Crystal  Space group  Case  Theory  Mean atomic volume [Å^3/atom]
BeLiNaGeSe4  I-4, No. 82  -  revTPSS  23.2
HgCd3S4  R3m, No. 160  +2% (11-20) biaxial strain  PBEsol  25.5
Nb5TaP6  R3, No. 146  -  PET-OMat-S (machine-learned potential)  19.6
Nb3Sb2  R-3m, No. 166  external pressure of 4 GPa  r2SCAN  20.8